DFT results

| Crystal | Symmetry | Case | Method | Remark | Result |
|---|---|---|---|---|---|
| In<sub>6</sub>Se<sub>5</sub>S | P3m1 | - | HLE17 | - | calculated direct band gap 0.911 eV |
| Cs<sub>2</sub>NaSbBr<sub>6</sub> | Fm-3m | - | BEEF-vdW | - | shear modulus (VRH average) 8.52 GPa; VRH Young's modulus 21.51 GPa; C<sub>11</sub> 29.30 GPa; C<sub>12</sub> 8.02 GPa; C<sub>44</sub> 7.34 GPa |
| HfZr7C4As | R3m | - | hybrid DFT (HSE06) | - | atomic volume 17.5 Å^3/atom |
| C<sub>16</sub>H<sub>6</sub>F<sub>4</sub>N<sub>2</sub>O<sub>2</sub> | P2<sub>1</sub>/c | - | rVV10 | doubtful | m<sub>h</sub>* (harmonic average over directions) 5.217 m₀ |
| W<sub>6</sub>Ni<sub>7</sub> | R-3m | biaxially strained by +1% in the (0001) plane | WC | - | D(E) averaged from about 0.4 eV below to about 0.4 eV above E<sub>F</sub> 1.105 states/eV per atom |
| Hf<sub>5</sub>Mn<sub>4</sub>Ru | P4/mmm | - | SevenNet-0 (machine-learned potential) | - | C<sub>44</sub> 2.62 GPa; ν<sub>VRH</sub> 0.461 |
| Mg<sub>4</sub>NiPtS<sub>8</sub> | C2/m | +0.8% uniaxial deformation along [100] | DFT-PBEsol | doubtful: the average over energy may be far from the value at the Fermi level itself, and can even change the other way | D(E) averaged from about 0.4 eV below to about 0.4 eV above E<sub>F</sub> 0.352 states/eV per atom |
| HfMo3Se2Te6 | P3m1 | +2.4% uniaxial strain along [0001] | r2SCAN+rVV10 | - | D(E) averaged from about 0.4 eV below to about 0.4 eV above E<sub>F</sub> 0.215 states/eV per atom |
| SrNi<sub>2</sub>O<sub>3</sub> | Cmmm | - | LAK | doubtful | net magnetic moment μ 0.00 Bohr magnetons per atom |
| Ta4Cr3C7 | R3 | spins up-up-down | rMS-RPBEl | - | net magnetic moment μ 0.14 Bohr magnetons per atom |
| SrPb2SnTe4 | P4/mmm | +1.5% shear strain between [110] and [001] | DFT (r2SCAN) | - | average distance from each atom to its closest neighbor 3.237 Å; shortest Sn–X distance (X in the first shell) 3.205 Å; longest Sn bond length in the first coordination shell 3.268 Å |
| K<sub>5</sub>AgO<sub>2</sub>Po | P4/mmm | - | HISS | - | calculated E<sub>gap</sub> 2.73 eV |
| Mg2AgAlS4 | I-4 | - | DFT-PBEsol | - | energy relative to the I-42m ordering 10.53 meV/atom |
| Sc<sub>2</sub>Al<sub>3</sub>SiGe | P-1 | P-1 configuration, 0% heteroatomic pairs | DFT (LDA) | doubtful: it includes the strain energy of another functional's geometry | energy relative to the Cm ordering -1.753 meV/atom |
| Sr<sub>2</sub>YVO<sub>6</sub> | P2<sub>1</sub>/c | at 8 GPa | DFT-PBEsol | - | atomic volume 12.4 Å^3/atom |
| MnFe<sub>2</sub>CoNi | Fmm2 | +2% uniaxial deformation along [010] | vdW-DF2 | - | net magnetic moment μ 1.41 Bohr magnetons per atom |